DFT results

PBEsol on HSE06 geometries gives a Mg dopant on an In site in bixbyite indium(III) oxide (charge +1, spin 1, on the In site with 6 O at a mean 2.19 Å, about C1 symmetry, nucleus: In with 6 O at 2.13 to 2.20 Å, 2.2 Å from the atom with the most spin) (remark: a lower, rearranged state exists) an indium-115 quadrupole coupling constant eQV_zz/h of -90.1 MHz and a spin density integrated over the atom's Voronoi cell of -0.007 electrons. PBEsol on HSE06 geometries gives N on O's site next to a vacancy of Zn in InGaZnO4 (space group P2/m) (Ga and Zn ordered in rows, charge -2, spin 1/2, on the O site with 2 Ga and 2 Zn at a mean 2.03 Å, about Cs symmetry, nucleus: In with 6 O at 2.14 to 2.23 Å, 3.1 Å from the atom with the most spin) an indium-115 quadrupole coupling constant eQV_zz/h of 149 MHz and a spin density integrated over the atom's Voronoi cell of 0.000 electrons.